Calculations on the (100) surface plane of UIrGa<sub>5</sub> intermetallic (space group P4/mmm) (terminated by 3 Ga, with UIrGa<sub>2</sub> beneath) with DFT-r2SCAN yield a work function Φ of 4.71 eV.

With DFT-r2SCAN, we obtain for the (100) surface plane of Sr<sub>4</sub>MgZn intermetallic (space group P4/mmm) (Sr<sub>2</sub>Zn-terminated, with Sr<sub>2</sub>Mg beneath) a work function Φ of 2.79 eV.

Calculations on the (10-10) surface plane of rhenium nitride (Re<sub>2</sub>N) (space group P6<sub>3</sub>/mmc) (Re<sub>2</sub>N-terminated, with Re<sub>2</sub>N beneath) with DFT-r2SCAN yield a work function Φ of 5.36 eV.

With DFT-r2SCAN, we obtain for the (100) surface plane of Ca<sub>2</sub>Au<sub>2</sub>InAl<sub>3</sub> intermetallic (space group Cm) (Ca-terminated, with Al beneath) a work function Φ of 2.82 eV.

With DFT-r2SCAN, we obtain for the (10-10) surface plane of magnesium rhodium telluride (Mg<sub>2</sub>Rh<sub>3</sub>Te) (space group P-3m1) (terminated by a half layer of RhTe, with MgRh beneath) a work function Φ of 4.43 eV.

With DFT-r2SCAN, we obtain for the (001) surface plane of La<sub>12</sub>MgIn<sub>3</sub> intermetallic (space group P4/mmm) (LaIn-terminated, with 2 La, LaIn, 2 La and LaIn beneath) a work function Φ of 2.70 eV.

With DFT-r2SCAN, we obtain for the (11-21) surface plane of ErAgPb intermetallic (space group P-62m) (AgPb-terminated, with Er beneath) a work function Φ of 3.88 eV.

With DFT-r2SCAN, we obtain for the (100) cubic LaMn<sub>7</sub>O<sub>12</sub> surface (LaMn<sub>3</sub>O<sub>4</sub>-terminated, with 2 O beneath) a work function Φ of 2.59 eV.

With DFT-r2SCAN, we obtain for the (001) surface of HoAu2 (space group I4/mmm) (ending in Au over Ho) a work function Φ of 4.69 eV.

With DFT-r2SCAN, we obtain for the (11-20) surface plane of Mg<sub>3</sub>RuPd<sub>2</sub>Sn<sub>3</sub> intermetallic (space group P-62m) (terminated by a half layer of Sn, with 2 Sn beneath) a work function Φ of 4.50 eV.

With DFT-r2SCAN, we obtain for the (100) Ge3 Si1 Ti2 surface (space group Pmma) (Ge3 Si1 Ti2-terminated, with Ge3 Si1 Ti2 beneath) a work function Φ of 4.44 eV.

Calculations on the (10-10) surface plane of YIr<sub>3</sub>Ga<sub>2</sub> intermetallic (space group P6/mmm) (terminated by a half layer of Ir, with Ga beneath) with DFT-r2SCAN yield a work function Φ of 4.64 eV.

Calculations on the (100) surface plane of niobium oxide (NbO) (space group Pm-3m) (Nb<sub>2</sub>O-terminated, with NbO<sub>2</sub> beneath) with DFT-r2SCAN yield a work function Φ of 3.22 eV.

With DFT-r2SCAN, we obtain for the (001) surface plane of dysprosium aluminum silicide (Dy<sub>2</sub>Al<sub>3</sub>Si<sub>2</sub>) (space group C2/m) (Si-terminated, with Dy beneath) a work function Φ of 3.77 eV.

With DFT-r2SCAN, we obtain for the (311) surface plane of lutetium nickel oxide (LuNi<sub>2</sub>O<sub>4</sub>) (space group Fd-3m) (Ni-terminated, with 3 O beneath) a work function Φ of 4.23 eV.

With DFT-r2SCAN, we obtain for Ba4YMn3O12(0001) surface (space group R-3m) (top layer 2 O (out of 3 O), then Ba and Mn) a work function Φ of 3.88 eV.

Calculations on the (100) surface of ScFe4Al (space group F-43m) (ending in half a plane of Fe over Al) with DFT-r2SCAN yield a work function Φ of 4.06 eV.

Calculations on the (100) surface plane of iron cobalt germanide (Fe<sub>3</sub>Co<sub>4</sub>Ge) (space group P4/mmm) (FeCo<sub>2</sub>Ge-terminated, with Fe<sub>2</sub>Co<sub>2</sub> beneath) with DFT-r2SCAN yield a work function Φ of 4.68 eV.

Calculations on the (001) surface plane of YPdGa intermetallic (space group Pnma) (Y-terminated, with Pd beneath) with DFT-r2SCAN yield a work function Φ of 3.14 eV.

With r2SCAN+rVV10, we obtain for the (20-1) surface plane of zirconium titanium telluride (Zr<sub>2</sub>TiTe<sub>6</sub>) (space group C2/m) (terminated by 3 Te, with Zr<sub>2</sub>Ti beneath) a work function Φ of 5.05 eV.

With DFT-r2SCAN, we obtain for the (011) surface plane of yttrium copper germanide (Y<sub>2</sub>CuGe<sub>6</sub>) (space group Amm2) (Ge-terminated, with Y, Ge and Ge beneath) a work function Φ of 4.02 eV.

Calculations on the (110) surface plane of titanium tantalum nitride (Ti<sub>4</sub>TaN<sub>4</sub>) (space group I4/m) (TiN-terminated, with TiN and TiN beneath) with DFT-r2SCAN yield a work function Φ of 2.72 eV.

Calculations on the (001) surface plane of yttrium palladium germanide (Y<sub>4</sub>Pd<sub>3</sub>Ge) (space group Pmm2) (Y-terminated, with Ge beneath) with DFT-r2SCAN yield a work function Φ of 2.97 eV.

With DFT-r2SCAN, we obtain for the (100) surface plane of strontium calcium palladium antimonide (Sr<sub>2</sub>CaPd<sub>4</sub>Sb<sub>3</sub>) (space group P-4m2) (SrPd<sub>2</sub>Sb<sub>2</sub>-terminated, with SrCaPd<sub>2</sub>Sb beneath) a work function Φ of 3.99 eV.

Calculations on the (110) surface of TiRuRhGa (space group F-43m) (ending in TiRuRhGa over TiRuRhGa) with DFT-r2SCAN yield a work function Φ of 4.46 eV.

With DFT-r2SCAN, we obtain for the (10-12) surface plane of NdAuSn intermetallic (space group P6<sub>3</sub>mc) (terminated by a half layer of Au, with Sn and 2 Nd beneath) a work function Φ of 3.37 eV.

Calculations on the (110) surface plane of NbNi<sub>4</sub>Rh intermetallic (space group F-43m) (NbNi<sub>2</sub>Rh-terminated, with 2 Ni beneath) with DFT-r2SCAN yield a work function Φ of 4.46 eV.

Calculations on the (001) N1 P1 Sc3 surface (space group Cmcm) (Sc-terminated, with N beneath) with DFT-r2SCAN yield a work function Φ of 2.74 eV.

With DFT-r2SCAN, we obtain for the (100) surface plane of ruthenium aluminum silicide (Ru<sub>6</sub>AlSi<sub>5</sub>) (space group Immm) (Ru<sub>6</sub>AlSi<sub>5</sub>-terminated, with Ru<sub>6</sub>AlSi<sub>5</sub> beneath) a work function Φ of 4.87 eV.

With DFT-r2SCAN, we obtain for the (001) surface plane of strontium indium germanide (Sr<sub>5</sub>InGe<sub>2</sub>) (space group I4/mcm) (terminated by 2 Sr, with SrGe<sub>2</sub> beneath) a work function Φ of 3.05 eV.

Calculations on the (100) surface of Ta3Ru5B2 (space group P4/mbm) (ending in B over Ru) with DFT-r2SCAN yield a work function Φ of 4.71 eV.

With DFT-r2SCAN, we obtain for the (211) skutterudite BaPt<sub>4</sub>Ge<sub>12</sub> surface (Ge-terminated, with Ge and BaPt<sub>2</sub> beneath) a work function Φ of 3.86 eV.